Simulation summary

Calculations on a nanosheet of C₂N₂H₅Cl (#36) (2 layers thick) with HISS (remark: doubtful) yield a conduction band minimum below the vacuum level of 2.45 eV.

With r2SCAN+D4, we obtain for the (100) face of cadmium zinc sulfide (CdZn₂S₃) (#44) (3.9 Å thick) a conduction band minimum below the vacuum level of 3.33 eV.

With HSE06@PBE, we obtain for the (112̄0) face of Cd₂SSe (#156) (8.4 Å thick) a conduction band minimum below the vacuum level of 4.06 eV.

Calculations on a nanosheet of zirconium tin sulfide (ZrSn₄S₁₀) (#12) (2 layers thick) with rVV10 yield a conduction band minimum below the vacuum level of 5.92 eV.

With DFT (PBEsol), we obtain for the (101̄0) face of rubidium sodium iridium bromide (Rb₂NaIrBr₆) (#164) (12.7 Å thick) a conduction band minimum below the vacuum level of 3.03 eV.

Calculations on the (0001) face of CaSn₂Bi₂ intermetallic (#166) (8.9 Å thick) with DFT (r2SCAN) yield a conduction band minimum below the vacuum level of 3.62 eV.

Calculations on a nanosheet of zirconium vanadium tin selenide (ZrV₂SnSe₈) (#5) (2 layers thick) with rMS-RPBEl yield a conduction band minimum below the vacuum level of 5.37 eV.

Calculations on the (010) face of Ba₄GeBr₄ (#12) (9.5 Å thick) with DFT (r2SCAN) yield a conduction band minimum below the vacuum level of 1.69 eV.

Calculations on the neutral selenium vacancy (VSe) (site 3 of 3) in a sheet of Hf₃TiS₅Se₃ (supercell size: 36 atoms) with hybrid DFT (HSE06) (remark: doubtful: a missing or small moment may come from starting with too little spin, or none) yield a conduction band minimum below the vacuum level of 4.89 eV.

Calculations on the (100) face of potassium gold bromide (KAuBr₃) (#12) (10.8 Å thick) with optB88-vdW yield a conduction band minimum below the vacuum level of 5.08 eV.

Calculations on the (110) face of SnSiGe₂ (#44) (H-capped slab of thickness 11.8 Å) with DFT-LDA yield a conduction band minimum below the vacuum level of 3.75 eV.

With DFT (PBEsol), we obtain for the (112̄0) face of Al₃B₂As₅ (#160) (3.7 Å thick) a conduction band minimum below the vacuum level of 4.31 eV.

With vdW-DF, we obtain for a (100) surface slab of magnesium tantalum nitride (Mg₂TaN₃) (thickness ≈ 10 Å, indexed as {11-20} in the underlying hexagonal cell) a conduction band minimum below the vacuum level of 1.72 eV.

With hybrid DFT (HSE06), we obtain for lead-site germanium (GePb) in a sheet of PbFAt (1 out of 8) (remark: doubtful) a conduction band minimum below the vacuum level of 4.13 eV.

With DFT-LDA, we obtain for the (010) surface of Cd3HgO4 (Pmn21) (12.7 Å film) a conduction band minimum below the vacuum level of 6.04 eV.

With DFT (PBEsol), we obtain for the (010) face of Bi₂InS₄I (#12) (7.9 Å thick) a conduction band minimum below the vacuum level of 3.97 eV.

Calculations on the (110) face of Ra₂PbTeO₆ (#225) (9.2 Å thick) with hybrid DFT (HSE06) yield a conduction band minimum below the vacuum level of 3.29 eV.

With DFT-LDA, we obtain for a nanosheet of CrSeI (#11) (1L nanosheet) a conduction band minimum below the vacuum level of 4.64 eV.

Calculations on the (100) face of calcium hafnium zirconium nitride (Ca₃HfZr₂N₆) (#12) (21.1 Å thick) with HSEsol yield a conduction band minimum below the vacuum level of 2.48 eV.

With hybrid DFT (HSE06), we obtain for the (110) surface of Sr2CaBN3 (P4/mmm) (10.4 Å film) a conduction band minimum below the vacuum level of 1.33 eV.

Calculations on the (010) surface of Hg2InSe (C2/m) (10.2 Å film) with hybrid DFT (HSE06) yield a conduction band minimum below the vacuum level of 4.35 eV.

With DFT (r2SCAN), we obtain for the (010) face of silver manganese chromium sulfide (Ag₂MnCr₂S₆) (#12) (5.1 Å thick) (remark: doubtful: the run may have ended in a false, metastable or unconverged electronic or spin state) a conduction band minimum below the vacuum level of 5.03 eV.

With DFT-LDA, we obtain for the (100) face of Ga₆PAs₅ (#5) (11.9 Å thick) a conduction band minimum below the vacuum level of 4.09 eV.

Calculations on the (010) face of strontium orthogermanate (#70) (13.0 Å thick) with r2SCAN+D3(BJ)-ATM yield a conduction band minimum below the vacuum level of 2.22 eV.